Computed values

r2SCAN+rVV10 predicts that the francium rubidium hydride Fr₅RbH₆ (space group #12) has an average QTAIM atomic volume of Fr of 46.4 Å³, an average QTAIM atomic volume of Rb of 32.4 Å³ and an average QTAIM atomic volume of H of 19.4 Å³.